First-principles data

formula; symmetry; system; theory; remark; result
hexagonal MgSnS2; No. 186; -; r2SCAN+rVV10; -; V/N 24.9 Å³ per atom
Ba2AuCu; Amm2; -; LAK; doubtful: it includes the strain energy of another functional's geometry; formation energy from the elements -0.41 eV per atom
tetragonal TaPd2Ni; No. 123; -3.6% biaxial strain in the (001) plane; r2SCAN+rVV10; -; net magnetization 0.18 μB/atom
CaAgSi3; I4mm; -; DFT-PBEsol; -; "D(E) averaged from about 0.2 eV below to about 0.2 eV above E_F 0.217 states/eV per atom; orientationally averaged unscreened plasma frequency 5.616 eV; basal-plane Drude plasma energy ħω_p 6.626 eV; direction-averaged ρλ 16.34 10⁻¹⁶ Ω m²; in-plane ρλ product 12.18 10⁻¹⁶ Ω m²"
tetragonal ordered In0.25Ga0.5Al0.25P; No. 115; +1% biaxial strain in the (001) plane, other dimensions held; GFN1-xTB (tight binding); -; "E_strained − E_unstrained 2.221 meV/atom; mean in-plane normal stress in the tension-positive convention 1.515 GPa"
rhombohedral WIr3O8; No. 148; -; DFT-PBEsol; -; lowest zone-centre optic mode frequency (negative when imaginary) 105.1 cm-1
monoclinic La2SeSO6Cl2; No. 6; -; DFT-PBEsol; -; "transverse acoustic velocity v_T in polycrystalline form 1.927 km/s; elastic-constant Debye temperature T_D 228.1 K"
orthorhombic Cu2HgZrSe2Te2; No. 42; +2% biaxial strain in the (100) plane; r2SCAN+D3(BJ); -; theoretical E_g^dir 0.579 eV
tetragonal LuInV2O8; No. 119; -; DFT-r2SCAN; -; formation energy from the elements -2.73 eV per atom
trigonal RbPtO6I; No. 149; +1.6% biaxial strain in the (11-20) plane, other dimensions held; DFT-HSE06; -; theoretical E_g^dir 3.715 eV
GaAlN2; R-3m; at 4.5 GPa; DFT-PBEsol; without LO-TO splitting; maximum zone-center phonon frequency (no LO-TO splitting) 700 cm-1
orthorhombic ordered Sn0.5Ge0.5; No. 44; +1.12% shear strain between [010] and [100]; DFT-r2SCAN; -; theoretical E_gap 0.00 eV